With r²SCAN+U, we obtain for Sr2Co(PO4)2 (010) (#14) (outermost layer Sr, subsurface O) a sphere-integrated magnetisation of the outermost cobalt atoms of 2.55 Bohr magnetons.
Calculations on La3AlVS7 (10-10) (#173) (outermost layer S, subsurface S and La) with DFT-r2SCAN yield a sphere-integrated magnetisation of the outermost vanadium atoms of 2.18 Bohr magnetons.